Computed values

When ordered In₀.₅Ga₀.₅S₀.₂₅Se₀.₇₅ (Pm, no. 6) ((001) biaxial strain, ε = -2%) is calculated with LDA, the strain energy per atom is 6.604 meV per atom and the average in-plane stress (tensile positive) is -2.177 GPa.

We ran PBEsol on Ba2GaNbO6 (Fm-3m) (+1.5% biaxial strain in the (111) plane) and found that its strain energy per atom is 6.178 meV per atom and its average in-plane stress (tensile positive) is 4.991 GPa.

We ran BEEF-vdW on SnGeSe4 (C2/m) (remark: without LO-TO splitting) and found that its highest Γ-point phonon frequency is 259 cm-1.

When the Ta-Nb-W compound Ta₂NbW₅ (P4̄m2, no. 115) is calculated with BEEF-vdW, the volume per atom is 16.8 Å³/atom.